A Sb atom occupying a Si lattice site in AlSc2Si2 (C2/m, No. 12) (1 in 12) was studied in MS-B86bl (remark: doubtful: it includes the strain energy of another functional's geometry), where its substitution energy equals 0.62 eV.

Within HSE06, Ga4Se3Te3 (Cm, No. 8) is found to have a calculated smallest direct gap of 1.627 eV.

A Ta atom occupying a Sc lattice site in Ga4ZrSc (Imm2, No. 44) (12.5% Ta) was studied in r2SCAN, where its lattice constant a equals 3.994 Å, its lattice constant b equals 6.603 Å, its lattice constant c equals 7.912 Å, its mean distance from the doped site to its 10 nearest neighbours equals 2.913 Å and its change in volume per atom equals -0.775 %.

Sn3ZrSe8 (P2/m, No. 10) was studied in LDA (remark: doubtful), where its density of states within about 0.4 eV of the Fermi level equals 0.287 states/eV per atom.

A F atom occupying a N lattice site (next to 3 Ta and 3 V) in V2NbTaN4 (P-6m2, No. 187) (1 in 16) was studied in PBEsol, where its density of states within about 0.4 eV of the Fermi level equals 0.409 states/eV per atom, its spin polarisation near the Fermi level equals 9.99 %, its net spin moment of the cell equals 1.251 μB and its largest spin moment on one atom equals 0.383 μB.

A neutral Ir vacancy in Y2IrPdC (P4/mmm) (40-atom cell, from the pure elements) was studied in r2SCAN+SOC, where its defect formation energy equals 3.71 eV.

rock-salt chromium(III) nitride was studied in LDA (remark: not the ground state), where its net moment equals 0.75 μB per atom.

Within PET-OMat-S (machine-learned potential), the (10-10) surface of Sc3FeGa3Sn2 (P-62m) (12.0 Å film) is found to have a surface energy of 0.80 J/m².

Within r2SCAN, AuFeSc2 (P4/mmm, No. 123) is found to have a density of states within about 0.4 eV of the Fermi level of 0.491 states/eV per atom.

Within BEEF-vdW, the (111) surface of Mg2C (Fm-3m) (9.4 Å film) is found to have a surface energy of 0.94 J/m².

Within PBEsol, the (010) facet of tribarium tungstate (Ba3WO6) (C2/m, No. 12) (9.1 Å film) is found to have an ionization potential of 4.92 eV.

Within HSE06, a (010)-oriented Ga5Cu2Ba surface (Immm, No. 71) (10.6 Å film) (remark: doubtful: it includes the strain energy of another functional's geometry) is found to have a surface energy of 0.92 J/m².

Within SCAN0, a neutral O interstitial in SrPbSe2 (R-3m) (28-atom cell) is found to have a calculated widest gap near the Fermi level of 2.901 eV and a calculated gap between filled and empty levels of 2.901 eV.

Within HSE03, a (010)-oriented Al3Ag3Co2 surface (Cm, No. 8) (5.7 Å film) is found to have a calculated band gap of 0.00 eV.

a (110)-oriented Ni3Sr2 surface (Cmce, No. 64) (4.5 Å film) was studied in r2SCAN, where its surface energy equals 0.70 J/m².

Within r2SCAN+rVV10, a H atom occupying an O lattice site in zirconium orthogermanate (ZrGeO4) (I4_1/amd, No. 141) (1 in 24) is found to have a net spin moment of the cell of 1 μB and a largest spin moment on one atom of 0.128 μB.

Within HSE12s, GaAlLa2 (Cmcm, No. 63) is found to have a transverse speed of sound in a polycrystal of 2.518 km/s and an elastic Debye temperature of 279.7 K.

Within rev-vdW-DF2, a Sb atom occupying a Ti lattice site in TiHfS2Se2 (P2/m, No. 10) (1 in 4) is found to have a density of states within about 0.4 eV of the Fermi level of 0.261 states/eV per atom.

Within PBEsol, a (111) thin film of Ga6FeY2 (about 15 Å thick (on the ordered crystal's own axes), with In for the outermost Ga) is found to have a net moment of 0.23 μB per atom.

Within PET-OMAD-S (machine-learned potential), Hf substituting for Zr (15-fold site) in Zr5Ge3 (P63/mcm) (1 in 20) is found to have a substitution energy of 0.20 eV.

Ta2PbSrO7 (C2, No. 5) was studied in HSE06, where its volume equals 18.1 Å³ per atom.

Within PBEsol, Al2MoTi3 (P-3m1, No. 164) is found to have a volume of 15.6 Å³ per atom.

Within PET-OMat-S (machine-learned potential), Co substituting for Si (site 3 of 4) in GeSi3 (P-4m2) (1 in 24) is found to have a substitution energy of 1.80 eV.

In4GaAsSb4 (I-4m2) was studied in vdW-DF-cx, where its calculated band gap equals 0.00 eV.

A neutral B-on-As antisite in B8N3P4As (Pmm2, No. 25) (64-atom cell, from the pure elements) was studied in r2SCAN+SOC, where its defect formation energy equals 0.20 eV.

a (110)-oriented half-Heusler CuMgSb surface (4.4 Å film) was studied in r2SCAN, where its work function equals 3.73 eV.

Within r2SCAN+rVV10, In2AgSc3 (P-3m1, No. 164) is found to have a volume of 21.4 Å³ per atom.

ZrTaC2 (Pmmn) was studied in r2SCAN, where its energy of formation equals -0.93 eV per atom.

Within r2SCAN, C substituting for N (site 4 of 4) in HfZr7N8 (C2/m) (1 in 24) is found to have a substitution energy of 1.20 eV.

Within PBEsol, a neutral Te vacancy (site 2 of 2) in Y8PtGe3Te4 (R-3m) (32-atom cell, from the pure elements) is found to have a defect formation energy of 3.76 eV.

a (100)-oriented Cr2GdSi2 surface (I4/mmm, No. 139) (5.7 Å film) was studied in mBEEF (remark: doubtful: it includes the strain energy of another functional's geometry), where its surface energy equals 1.34 J/m².

a (100)-oriented Pd2Sc3 surface (P4/mbm, No. 127) (10.9 Å film) was studied in r2SCAN, where its mean distance to the nearest neighbour equals 2.721 Å, its distance between the film's outermost nuclei equals 9.378 Å and its shortest distance between two atoms equals 2.678 Å.